Simulation summary

crystal	space group	functional	magnetic moment [μB per atom]
Sr2SbF	P21/c	DFT (r2SCAN)	0.00